Simulation summary

| Formula | Case | Functional | Ge-O distance at the transition state (a bond that the reaction forms) [Å] | Ge-H distance at the transition state (a bond that the reaction forms) [Å] | Scissile O–H bond length in the transition structure [angstrom] | Scissile Ge–Ge bond length in the transition-state geometry [angstrom] | Lower limit of the transition-state imaginary vibrational frequency [1/cm] |
|---|---|---|---|---|---|---|---|
| H-terminated Ge(110) (one H per surface Ge atom) | etch step (*Ge)(*GeH)Ge(OH)2 + H2O(g) → (*Ge)Ge(OH)3 + *GeH2 (H2O breaking the Ge-Ge chain bond; once the site has reacted with 1 H2O), cell area 1.36 nm² | r²SCAN+rVV10 | 1.93 | 1.84 | 1.16 | 3.70 | 344 |